DFT results

At the HSE06 level, the (10-10) surface of PtNi5 (P-3m1) (8.9 Å film) shows a work function of 4.50 eV.
According to r2SCAN, Al3NiPt2 (R3m) has a DOS near E_F (about ±0.4 eV) of 0.475 states/eV per atom.
According to HISS, Fe4ScSi2 (P4_2/mnm) has a calculated band gap of 0.00 eV.
According to PET-OMAD-S (machine-learned potential), a neutral tantalum vacancy in Ta2PdTe6 (C2/m) (relative to the pure elements, supercell of 27 atoms) (remark: doubtful: it includes the strain energy of another functional's geometry) has an energy of formation of 3.01 eV.
According to LDA, Al6Ni5Ru (010) (Cmmm) (d_slab = 6.1 Å) (remark: doubtful: it includes the strain energy of another functional's geometry) has an E_surf of 2.15 J/m^2.
At the PBEsol level, the (100) surface of ScSeS (P21) (11.0 Å film) (remark: doubtful: the cell's symmetry or starting geometry may have kept it from a lower structure) shows a calculated band gap of 0.00 eV.
At the HSE06 level, Bi4Ag11MgSe16 (I-4m2) shows a DOS near E_F (about ±0.4 eV) of 0.315 states/eV per atom.
According to PBEsol, Zn5TiZr4 (P4/mmm) has a C44 of 79.87 GPa, a Voigt-Reuss-Hill Poisson ratio ν_VRH of 0.325, a longitudinal wave velocity of the polycrystalline aggregate of 5.055 km/s, a transverse acoustic velocity v_T in polycrystalline form of 2.575 km/s and a Debye characteristic temperature from elastic data of 332.5 K.
At the r2SCAN level, Ir4Ti4Zr5 (110) (I4/m) (d_slab = 7.5 Å) shows a DOS near E_F (about ±0.2 eV) of 1.125 states/eV per atom.
According to PBEsol, a neutral native chlorine interstitial in Tl2KRbCl4 (P2/m) (cell size N_atoms = 32) has a calculated max. energy gap near E_F of 3.027 eV and a calculated energy separation between the highest filled and lowest empty states of 0.082 eV.
According to r2SCAN, Ni substituting for Ru in BaRu4Sb12 (Im-3) (1 in 8) has a substitution energy of -0.29 eV.
According to HISS, Au2V3 (110) (I4/mmm) (d_slab = 6.5 Å) has a calculated band gap of 0.00 eV.
According to MACE-MPA-0 (machine-learned potential), SnIr2SrSb (P4/nmm) has a cell volume per atom of 22.3 A^3/atom.
According to PBEsol, Pt5Ti3 (110) (P4/mmm) (d_slab = 9.3 Å) has a work function of 4.72 eV.
At the HSE06 level, a neutral bromine vacancy in InSb2O4Br (P4/mmm) (cell size N_atoms = 32) shows a calculated max. energy gap near E_F of 1.466 eV and a calculated energy separation between the highest filled and lowest empty states of 0.000 eV.
According to HSE06, MnLi2TeO6 (100) (C2) (d_slab = 9.5 Å) has a magnetic moment of 0.30 μB/atom.
According to r2SCAN, a neutral gallium vacancy (site 5 of 6) in AlGa6InSb8 (P1) (relative to the pure elements, supercell of 32 atoms) (remark: doubtful) has an energy of formation of 2.50 eV.
According to PBEsol, Nb3ZrCN3 (11-20) (P3m1) (d_slab = 7.6 Å) has a DOS near E_F (about ±0.2 eV) of 0.689 states/eV per atom.
At the vdW-DF3-opt1 level, the (101) surface of AgCu4Zn5 (P4/mmm) (11.2 Å film) (remark: doubtful: it includes the strain energy of another functional's geometry) shows an E_surf of 1.52 J/m^2.
At the LDA level, a (10-10) thin film of Al3IrCa3Si2 (thickness t ≈ 12 Å (ordered-cell indices)) shows a DOS near E_F (about ±0.2 eV) of 0.615 states/eV per atom.
According to r2SCAN, Al2Cr3WC2 (P3m1) has a formation energy per atom of -0.07 eV atom⁻¹.
According to WC, a neutral yttrium vacancy in Sc2YS3 (P-3m1) (cell size N_atoms = 24) has a DOS near E_F (about ±0.4 eV) of 0.453 states/eV per atom.
According to TM, AlGeP (11-20) (P3m1) (d_slab = 5.9 Å) has a work function of 5.05 eV.
According to MGGAC, Pd2NiCoZr2Ge3 (Amm2) has a DOS near E_F (about ±0.4 eV) of 0.586 states/eV per atom.
According to MACE-MPA-0 (machine-learned potential), CaO2 (Pna2_1) has a formation energy per atom of -2.13 eV atom⁻¹. When CaO2 (I4/mmm) is measured, the formation enthalpy is -157.5 kcal/mol.
According to PBEsol, a neutral fluorine vacancy in RhYF6 (R-3) (cell size N_atoms = 32) has a net spin magnetization integrated over the cell of 1 Bohr magnetons and a max. atomic spin moment m_s of 0.638 Bohr magnetons.
At the r2SCAN level, AlFeCrW (110) (F-43m) (d_slab = 8.3 Å) (remark: doubtful) shows a magnetic moment of 0.71 μB/atom.
According to r2SCAN+D3(BJ), a neutral scandium vacancy (site 1 of 2) in AlGaSc2N4 (Pm) (relative to the pure elements, supercell of 32 atoms) has an energy of formation of 9.74 eV.
According to PBEsol, NbTl2CsTe4 (100) (I-42m) (d_slab = 8.2 Å) has an ionization potential of 5.28 eV.
According to HSE06, ZnAu4LaMg2 (10-10) (R-3m) (d_slab = 5.2 Å) has a work function of 3.62 eV.
At the EV93 level, Ni35Si (P-6m2) shows a DOS near E_F (about ±0.4 eV) of 1.520 states/eV per atom, a DOS spin polarization near E_F of -70.57 % and a max. atomic spin moment m_s of 0.684 Bohr magnetons.
At the N12 level, Au2Ba (110) (I4_1/amd) (d_slab = 9.4 Å) shows a work function of 2.46 eV.